DFT results

At the r2SCAN level, MgCdHg2S4 (space group Cm) shows an average nearest-neighbor distance at the 4-coordinate S site of 2.533 Å.